First-principles data

Q: What does DFT-r2SCAN give for monoclinic LaNbO4 (space group P2/c) (at T = 600 K)?
A: The cutoff frequency for 50% of the phonon heat transport in 100 nm grains is 87 1/cm and the cutoff frequency for 90% of the phonon heat transport in 100 nm grains is 549 1/cm.

Q: What does DFT-HSE06 give for tetragonal Ba2TeSe2 (space group I4/mmm)?
A: The high-frequency dielectric constant is 6.56, the n is 2.56, the linear birefringence is 0.761, the sub-bandgap reflectance is 0.192 and the high-frequency polarizability α_∞ is 26.4 Å³ per formula unit.

Q: What does DFT-r2SCAN give for tetragonal CaPd2As2 (space group I4/mmm)?
A: The r.m.s. amplitude of thermal vibration of Ca along the c-axis at T = 298 K is 0.110 Å, the √⟨u_⊥c²⟩ of Ca at 298 K is 0.110 Å, the r.m.s. amplitude of thermal vibration of Pd along the c-axis at T = 298 K is 0.133 Å, the √⟨u_⊥c²⟩ of Pd at 298 K is 0.125 Å, the r.m.s. amplitude of thermal vibration of As along the c-axis at T = 298 K is 0.096 Å and the √⟨u_⊥c²⟩ of As at 298 K is 0.108 Å.

Q: What does DFT-r2SCAN give for spinel Tm2CdS4 (at T = 600 K)?
A: The ω at 50% κ_ph accumulation is 27 1/cm and the ω at 90% κ_ph accumulation is 90 1/cm.